Computed values

Compound, Space group, Method, Calculated minimum direct energy gap [eV]
lead zirconate titanate 50/50, P4mm, DFT-HSE06, 3.93